r²SCAN+SOC run on IrRh (space group Pmmn) finished: average DOS within approximately ±0.4 eV of the Fermi level = 1.060 states/eV per atom
WC run on Ca6Au5Cu (space group Cmmm) finished: average DOS within approximately ±0.4 eV of the Fermi level = 0.636 states/eV per atom
hybrid DFT (HSE06) run on orthorhombic La2CuO4, N_O defect (6-fold site), 1 in 16 finished: average DOS within approximately ±0.4 eV of the Fermi level = 0.110 states/eV per atom
mBEEF run on Fe4Co4PtNi (space group P4mm), Mo substituting for Fe (site 1 of 4), 1 in 16 finished: average DOS within approximately ±0.4 eV of the Fermi level = 0.531 states/eV per atom, degree of spin polarisation around EF = -34.10 %, maximum site-projected spin moment = 3.078 μB